r2SCAN+rVV10 gives the etch step (*Si)2(*SiF)Si• + HCl(g) → (*Si)2(*SiF)SiCl + H(g) (the dangling bond taking Cl from HCl) on Si(100)-(2×1), with one F on each dimer atom (1.18 nm² cell) a length of the new Si-Cl bond in the product of 2.06 Å. r2SCAN+rVV10 predicts that the etch step (*O)2SiF2 + HCl(g) → (*O)SiClF2 + *OH (HCl breaking the Si-O back bond; once the site has reacted with 1 HF) on amorphous SiO$_{2}$ (4.1 OH/nm²) (starting geometry around one Si atom: Si-F bonds of 1.57 and 1.58 Å, Si-O bonds of 1.59 and 1.61 Å, in a cell of 1.45 nm²) (remark: one patch of a glass that a learned potential made; one site of one small amorphous model; the surface is metastable, as it has a lower form) has a length of the new Si-Cl bond in the product of 2.02 Å and a length of the new O-H bond in the product of 0.97 Å. r2SCAN+rVV10 gives the etch step (*GeH)(*Si)2SiH + HCl(g) → (*GeH)(*Si)SiHCl + *SiH (HCl breaking the Si-Si back bond) on (100) surface of Si$_{0.5}$Ge$_{0.5}$ in the 2×1 reconstruction with one H at each end of every dimer (initial coordination shell of Si: H at 1.49 Å, two Si at 2.35 and 2.36 Å, Ge at 2.46 Å, rupture of the 2.36 Å bond, supercell area 1.22 nm²) (remark: one random arrangement of the alloy) a length of the new Si-Cl bond in the product of 2.08 Å and a length of the new Si-H bond in the product of 1.49 Å.